Computed values

With PBE+D3(BJ), we obtain for ZrTiSe3Te in P21/m (constrained to the HfZrSe3Te lattice) an electronic DOS in a window of about ±0.4 eV centered on the Fermi energy of 0.315 states/eV per atom. With DFT (PBEsol), we obtain for B6NP2As3 in P3m1 an electronic DOS in a window of about ±0.4 eV centered on the Fermi energy of 0.040 states/eV per atom. Calculations on ZrTi3Si4 in Cmc21 (+3% biaxial strain in the (100) plane) with r²SCAN+rVV10 yield an electronic DOS in a window of about ±0.4 eV centered on the Fermi energy of 0.397 states/eV per atom. Calculations on WSnSe4 in Pmn21 (at 2 GPa) with DFT (r2SCAN) yield an electronic DOS in a window of about ±0.4 eV centered on the Fermi energy of 0.382 states/eV per atom.